Simulation summary

- Ta3Hf4TiSi8 in Pmm2: PET-OMat-S (machine-learned potential) volume 16.8 Å3/atom
- TiPt2Se6 in P-3m1, (0001) plane strained biaxially by -1.2%: PBE+D3(BJ) volume 20.3 Å3/atom